Calculated properties

We ran hybrid DFT (HSE06) on the neutral point defect Vac_Si in Ta3Si2 [P4/mbm, no. 127] (Si-rich limit, 30-atom supercell) (remark: doubtful: it includes the strain energy of another functional's geometry) and found that its formation energy is 1.8 eV.
We ran r²SCAN+D3(BJ) on the neutral point defect Vac_Pd (site 2 of 3) in Y4Pd3Ge [Pmm2, no. 25] (relative to the pure elements, supercell of 32 atoms) and found that its formation energy is 2.2 eV.
When a neutral Co interstitial in CoAl2 [P4/mmm] (24-atom cell, Al-rich) is calculated with WC (remark: doubtful: it includes the strain energy of another functional's geometry), the formation energy is 0.6 eV.
We ran WC on the neutral point defect Pt_Br in Cs2PtCl2Br2 [Pmm2, no. 25] (relative to the pure elements, supercell of 28 atoms) (remark: doubtful: it includes the strain energy of another functional's geometry) and found that its formation energy is 5.6 eV.
We ran DFT (r2SCAN) on the neutral point defect Vac_C (next to 2 Ta and 4 Zr) in Zr2Ta2WC5 [C2/m, no. 12] (relative to the pure elements, supercell of 30 atoms) and found that its formation energy is 0.7 eV.
We ran DFT-PBEsol on the neutral point defect Pt_i in HfPtGe [Pnma, no. 62] (relative to the pure elements, supercell of 24 atoms) and found that its formation energy is 4.5 eV.
We ran hybrid DFT (HSE06) on the neutral point defect Vac_Hf in HfTi6Sn4 [R-3m, no. 166] (relative to the pure elements, supercell of 44 atoms) (remark: doubtful: it includes the strain energy of another functional's geometry) and found that its formation energy is 2.3 eV.
We ran r²SCAN+D4 on the neutral point defect Vac_Zn (site 2 of 3) in Mg3Cd2Zn3S8 [Pm, no. 6] (relative to the pure elements, supercell of 32 atoms) (remark: doubtful: the cell, or its vacuum, may be too small for this result) and found that its formation energy is 4.0 eV.